First-principles data

Compound & Space group & Case & measured & Theory & Remark & Calculated band gap [eV] \\
\hline
monoclinic TiAl₂ & No. 11 & - & - & HISS & - & 0.0 \\
InAl3N4 & P3m1 & +0.8% biaxial strain in the (0001) plane & - & TASK & - & 2.4 \\
tetragonal SrAg₂Sn₂ & No. 139 & - & - & r²SCAN & - & 0.0 \\
orthorhombic K₂MgH₃F & No. 71 & at 4.5 gigapascals & - & HSE & - & 4.9 \\
monoclinic SrScS₂Cl & No. 12 & - & - & GW (G0W0@r2SCAN) & - & 3.8 \\
tetragonal NaAgF₄ & No. 140 & - & - & HSE & - & 3.4 \\
tetragonal Pt₄Au & No. 87 & - & - & HSE & doubtful: it relaxed to a cell whose proportions differ from the given one's by over 8% & 0.0 \\
orthorhombic CsPS₃ & No. 71 & - & - & HSE & - & 3.1 \\
monoclinic Sc₈S₅O₇ & No. 5 & - & - & vdW-DF-cx & - & 1.6 \\
Na2MgHgF6 & R3 & -0.5% uniaxial strain along [1-100] & - & DFT-LDA & - & 3.1 \\
cubic RhAuCu₄ & No. 216 & - & - & GGA-PBEsol & - & 0.0 \\
orthorhombic TiMo₃ & No. 63 & in the TiV₃ lattice & - & DFT-LDA & - & 0.0 \\
rhombohedral KTlPb₂Cl₆ & No. 146 & +3% (101̄0) biaxial strain & - & r²SCAN & - & 3.4 \\
hexagonal BaSbSi & No. 187 & in the BaGeSi lattice & - & rev-vdW-DF2 & - & 0.0 \\
hexagonal Zr₃Ti₃Sn₂Si & No. 189 & - & - & HISS & - & 0.0 \\
Sr3TaVO8 & R3m & on the lattice of Sr3VAsO8 & - & HISS & - & 6.4 \\
monoclinic HfPt₂Se₅Te & No. 8 & - & - & HSE & - & 0.9 \\
monoclinic Na₄GaICl₄ & No. 12 & - & - & r2SCAN+rVV10 & - & 4.0 \\
orthorhombic In₂Ga₃N₂As₃ & No. 44 & - & - & HSE & - & 0.0 \\
Au3Zn2Al & Cmmm & at 2.5 GPa & - & HSE & - & 0.0 \\
monoclinic CdHgZn₃S₃Te₂ & No. 8 & - & - & r²SCAN & - & 0.7 \\
trigonal CaSiSeO₆ & No. 149 & - & - & HISS+SOC & - & 6.8 \\
tetragonal SiS₂ & No. 137 & - & - & HSE06+D3(BJ) & - & 2.5 \\
orthorhombic MgZn₂STe₂ & No. 44 & - & - & HISS & - & 2.4 \\
tetragonal PbMg₄SeTe₄ & No. 139 & - & - & GGA-PBEsol & - & 0.4 \\
Ir2SnPb3 & Pn-3m & +4.5% shear strain between [001] and [110] & - & HSE & - & 0.0 \\
rhombohedral NaIrSe₂ & No. 160 & - & - & HSE & - & 1.6 \\
triclinic AuBr₃ & No. 2 & at 1.5 gigapascals & - & HSE06+D3 & - & 1.6 \\
rhombohedral SrNiLiGa & No. 160 & - & - & DFT-LDA & - & 0.0 \\
orthorhombic Au₄Al & No. 65 & - & Au4Al (cubic): band gap 0 eV (metallic, no gap) & HSE & - & 0.0 \\
hexagonal SrO & No. 194 & in the BaO lattice & unstrained SrO (Fm-3m): band gap 6.0 eV & r²SCAN & - & 2.4 \\
hexagonal VNbC₂ & No. 187 & in the TaNbC₂ lattice & - & GGA-PBEsol & - & 0.0 \\